{"formula": "bare NiSi(010), in the setting Pnma, whose b is the shortest axis", "case": "Cl atom (in Cl3MoO; bonded to Mo, and to Ni of the surface; one of 2 alike) of reacted MoOCl4 (split into Cl3MoO (on Ni and Si) and Cl (on Si)), coverage 0.89 per nm²", "xc": "RPBE ΔSCF on r2SCAN+rVV10 geometries", "remark": "not checked against measurements; the thin slab distorts; the surface is metastable, as it has a lower form; other products may be lower", "ΔBE(Cl 2p3/2) vs. Cl bonded to Mo in MoOCl4(g) (adsorbate-free surface work function Φ added) [eV]": -3.00}
{"formula": "aqueous species HBr", "case": "singlet", "xc": "ωB97M-V/SMD//B3LYP-D4 with no outer waters", "minimum donor-atom IAO partial charge [e]": -0.18, "most positive IAO partial charge among the hydrogen atoms [e]": 0.179}